Simulation summary

Formula  Symmetry  Case  Functional  Remark  γ_surf [J m-2]
SnCdNa2S4(0 0 1)  I-42m  film thickness 16.4 Å  PET-OMat-S (machine-learned potential)  -  0.62
Al2InP2As(1 0 0)  Imm2  film thickness 6.0 Å  PET-OMat-S (machine-learned potential)  -  0.73
FeCoNi2  Pmmm  (110) surface, 4.0 Å film  PBE  doubtful: it includes the strain energy of another functional's geometry  1.90
AlN  Fm-3m  (001) surface, 8.1 Å film  LDA  -  1.67
Pb4SSeTe2(0 1 0)  C2/m  film thickness 11.0 Å  PBEsol  -  0.46
AlScY2N4(11-20)  R3m  film thickness 4.9 Å  LDA  doubtful: it includes the strain energy of another functional's geometry  2.82
Si9C  R3m  (11-20) surface, 7.4 Å film  r2SCAN  doubtful: it includes the strain energy of another functional's geometry  1.24
C40 TaGe2(0001)  -  film thickness 4.5 Å  PBEsol  -  1.82